Simulation summary

With rVV10, we obtain for a V_F (q = 0) center (site 2 of 2) in PdO₂F₂ [P1̄, no. 2] (30 atoms per supercell) a M_tot per cell of 1 Bohr magnetons and a highest spin moment of any atom of 0.111 Bohr magnetons.

Calculations on a Mgᵢ (q = 0) center in MgZn₃W₄O₁₆ [P2, no. 3] (24 atoms per supercell) with DFT-LDA yield a M_tot per cell of 0.000 Bohr magnetons and a highest spin moment of any atom of 0.000 Bohr magnetons.

Calculations on a Cu_Ga center in α-gallium(III) oxide [R3̄c, no. 167] (1 of 16 replaced) with DFT (PBEsol) yield a M_tot per cell of 2 Bohr magnetons and a highest spin moment of any atom of 0.924 Bohr magnetons.

With DD-RSH-CAM, we obtain for a Ca_Sc center (site 2 of 2) in Sc₂InAlN₄ [P4mm, no. 99] (1 of 8 replaced) (remark: doubtful) a M_tot per cell of 0.500 Bohr magnetons and a highest spin moment of any atom of 0.165 Bohr magnetons.